DFT results

formula; space group; system; theory; remark; result
transition state for H diffusion into Ir(111); -; hydrogen coverage 1.7 nm⁻², connecting the most favorable sites at most 2.15 Å and 2.15–4.3 Å beneath the surface; rev-vdW-DF2; -; "vibrational frequency of H in the fixed host (lower of two modes across the path) 1682 cm⁻¹; vibrational frequency of H in the fixed host (higher of two modes across the path) 1696 cm⁻¹"
O + Pd system (two neutral atoms in free space); -; lowest electronic state found, unrestricted calculation; scalar-relativistic r²SCAN; -; "net number of unpaired spins (0.5 Å apart) 2; net number of unpaired spins (0.6 Å apart) 2; net number of unpaired spins (0.7 Å apart) 2; net number of unpaired spins (0.8 Å apart) 2; net number of unpaired spins (0.9 Å apart) 2; net number of unpaired spins (1 Å apart) 2"
CsCl-type LiAg; -; -; r²SCAN + Boltzmann transport with electron-phonon scattering; this method missed its lab check on Hall coefficients for a constant mean free path; "ordinary weak-field Hall coefficient at 295 K (negative if electron-like) -0.687 ×10⁻¹⁰ m³/C; phonon-limited Hall mobility at 295 K 9.1 cm²/(V s)"
Y3Pt2Ga9; Immm; r2SCAN-relaxed structure, a < b < c; HSE06; -; "product ρλ of resistivity and mean free path (constant mean free path, along a) 15.9 ×10⁻¹⁶ Ω m²; product ρλ of resistivity and mean free path (constant mean free path, along b) 17.7 ×10⁻¹⁶ Ω m²; product ρλ of resistivity and mean free path (constant mean free path, along c) 36.6 ×10⁻¹⁶ Ω m²; product ρλ of resistivity and mean free path (constant mean free path, from the conductivity's mean over directions) 20.5 ×10⁻¹⁶ Ω m²"
Cu; Fm-3m; Ga on Cu's site at the extrinsic stacking fault on (111); r2SCAN; -; "Bader charge of Ga (on the site nearest the fault plane) 0.27 e; distance from Ga to its nearest atom (on the site nearest the fault plane) 2.546 Å; Bader charge of Ga (far from the fault) 0.27 e; distance from Ga to its nearest atom (far from the fault) 2.545 Å; relaxation volume (far from the fault) 2.9 Å³"
reaction of Al(CH3)2Cl with H2O2 to form Al(CH3)2(OOH) and HCl in the gas phase; -; -; PW6B95-D3(BJ)//ωB97X-D3(BJ); -; reaction enthalpy at 298 K 16.9 kJ/mol
H-covered (0001) surface of 4H-SiC; -; neutral Sn atom on Si's site, lateral cell area of 0.98 nm²; HSE06-D3(BJ)//r²SCAN+rVV10; r2SCAN+rVV10 missed its lab check; "segregation energy from the fifth atomic layer to the top atomic layer (negative if favourable) -0.59 eV; segregation energy from the fifth atomic layer to the third atomic layer (negative if favourable) -0.14 eV"
α-quartz SiO2; P3221; fluorine–germanium complex (F_i–Ge_Si), charge 0, spin 1/2, about C1 symmetry, nucleus: O with 2 Si at 1.60 to 1.63 Å, 2.45 Å from the atom with the most spin; HSE06; HSE06, which gave the structure, may spread the hole too far; "principal ¹⁷O hyperfine value (smallest in size) 8.02 MHz; principal ¹⁷O hyperfine value (middle in size) 8.06 MHz; principal ¹⁷O hyperfine value (largest in size) -16.0 MHz; core-polarization part of the isotropic ¹⁷O hyperfine coupling 6.41 MHz"